[DFT (LDA)] Mn3Co6Ga2Si (#164): magnetic moment per atom = 1.09 μB per atom
[DFT (r2SCAN)] TlBiW2O6 (Pmm2): density = 11.02 g/cm³, mean nearest-neighbour distance = 2.111 angstrom, lattice parameter a = 4.148 angstrom, lattice constant b = 8.105 angstrom, cell length c = 3.931 angstrom, mean distance d_avg of the 6 nearest atoms from the W site = 2.034 angstrom
[MACE-MPA-0 (machine-learned potential)] AgCuSn2 (#156): cell volume per atom = 21.7 Å³ per atom
[DFT (PBEsol)] zinc-blende GaSb (F-43m): density = 5.570 g/cm³, mean nearest-neighbour distance = 2.647 angstrom, lattice parameter a = 6.112 angstrom, mean distance d_avg of the 4 nearest atoms from the Sb site = 2.647 angstrom [measured: density = 5.619 g/cm³ (single crystal, 293 K), a = 6.094 Å (cubic, 298 K)]
[DFT (PBE)] Hg5STe4 (#160): density = 7.366 g/cm³, mean nearest-neighbour distance = 2.794 angstrom, lattice parameter a = 4.621 angstrom, cell length c = 56.52 angstrom, mean distance d_avg of the 4 nearest atoms from the Hg site = 2.831 angstrom
[r²SCAN+D3(BJ)] SnPt2S3Se3 (P3m1): E_form = -0.44 eV per atom
[EAM (force field)] FePt2Ni9 (#65): compression modulus = 196 GPa
[PET-OMat-S (machine-learned potential)] Ta2NbVGe2 (P3m1): E_form = 0.09 eV per atom